First-principles data

LDA gives rhombohedral HfSn2S3Se3 (space group R3, rhombohedral) (remark: doubtful: the gap is so narrow that the bands may be inverted) a hole mass (harmonic mean over directions) of 0.482 m_e.
r2SCAN gives rhombohedral CuScTe2 (space group R3m, rhombohedral) a hole mass (harmonic mean over directions) of 0.572 m_e.
PBEsol gives hexagonal CsLiTe (space group P-6m2, hexagonal) (remark: doubtful) a hole mass (harmonic mean over directions) of 0.862 m_e.
LDA predicts that rhombohedral ZnGa4As4S (space group R3m, rhombohedral) has a hole mass (harmonic mean over directions) of 0.102 m_e.
PBEsol gives triclinic AlPTe3Se (space group P1, triclinic) (remark: doubtful: the gap is so narrow that the bands may be inverted) a hole mass (harmonic mean over directions) of 0.620 m_e.
LDA predicts that Li2MgZnAs2 (space group P-4m2) (1 + 1 superlattice) has a hole mass (harmonic mean over directions) of 0.179 m_e.
PBEsol predicts that monoclinic Mg3AsBr3 (space group Pm, monoclinic) has a hole mass (harmonic mean over directions) of 0.490 m_e, a shear modulus (Hill average) of 6.64 GPa, a Young's modulus (Hill average) of 17.27 GPa, a Poisson's ratio (Hill average) of 0.301 and a longitudinal speed of sound in a polycrystal of 2.797 km/s.
r2SCAN gives Na2InI3 (space group Immm) a hole mass (harmonic mean over directions) of 0.533 m_e.
r2SCAN gives orthorhombic Na4TlI5 (space group Immm, orthorhombic) a hole mass (harmonic mean over directions) of 0.674 m_e.
MS1 gives SnCdSeTe (space group P63mc) a hole mass (harmonic mean over directions) of 0.302 m_e.
HSE06 gives monoclinic Cu3Al3Se4S2 (space group Cm, monoclinic) a hole mass (harmonic mean over directions) of 0.433 m_e and an energy of mixing from CuAlSe2 and CuAlS2 in the P3m1 structure of 3.159 meV/atom.
r2SCAN gives monoclinic MgCd3Te2SSe (space group Pm, monoclinic) a hole mass (harmonic mean over directions) of 0.354 m_e, a highest zone-centre vibration of the computed cell of 299.7 cm⁻¹ and an energy of mixing from MgCd3S3Se and MgCd3Te3Se in the Pm structure of 2.029 meV/atom.
GLLB-SC predicts that tetragonal Zn3SeTe2 (space group I-4m2, tetragonal) has a hole mass (harmonic mean over directions) of 0.239 m_e.
r2SCAN predicts that monoclinic K2Li2PtO4 (space group C2/m, monoclinic) has a hole mass (harmonic mean over directions) of 2.864 m_e.
r2SCAN predicts that orthorhombic Cs3RbC4N4 (space group Fmm2, orthorhombic) (remark: doubtful) has a hole mass (harmonic mean over directions) of 2.506 m_e.
SCAN+rVV10 gives monoclinic Sc2Se3 (space group P21/m, monoclinic) a hole mass (harmonic mean over directions) of 0.503 m_e.
PBEsol predicts that SrPdF6 (space group R-3m) (remark: doubtful) has a hole mass (harmonic mean over directions) of 4.870 m_e.
PBEsol gives La2Se2HF (space group P-6m2) a hole mass (harmonic mean over directions) of 0.992 m_e, a shear modulus (Hill average) of 49.25 GPa, a Young's modulus (Hill average) of 123.3 GPa, an elastic constant C11 of 162.8 GPa, an elastic constant C12 of 64.80 GPa and an elastic constant C13 of 46.41 GPa.
r2SCAN predicts that monoclinic Hg2SiGeSe2 (space group Pc, monoclinic) (remark: doubtful: it relaxed to a cell whose proportions differ from the given one's by over 8%) has a hole mass (harmonic mean over directions) of 0.405 m_e, a highest zone-centre vibration of the computed cell of 292.8 cm⁻¹ and an energy of mixing from HgGeSe and HgSiSe in the Pmn21 structure of -0.943 meV/atom.
vdW-DF3-opt2 predicts that YGaO2S (space group P4mm) has a hole mass (harmonic mean over directions) of 0.702 m_e.
r2SCAN+D3(BJ)-ATM predicts that monoclinic Po3TeCl4 (space group Cm, monoclinic) has a hole mass (harmonic mean over directions) of 1.351 m_e and an energy of mixing from PoCl and TeCl in the C2/m structure of -4.404 meV/atom.
optPBE-vdW predicts that chalcopyrite BeGeN2 has a hole mass (harmonic mean over directions) of 0.527 m_e.
r2SCAN gives trigonal Be3Zn3Se5Te (space group P3m1, trigonal) a hole mass (harmonic mean over directions) of 0.332 m_e.
r2SCAN predicts that monoclinic LuAlTa2O8 (space group P2/m, monoclinic) has a hole mass (harmonic mean over directions) of 2.389 m_e.